DFT results

formula & symmetry & system & method & total carbon spin population [electrons] & total chromium spin population [electrons] & total silicon spin population [electrons] \\
\hline
3C-SiC & F-43m & Cr on Si's site, 3C polytype, charge +1, spin 1/2, about D2d symmetry & r2SCAN on HSE06 geometries & -0.28 & 1.22 & 0.07 \\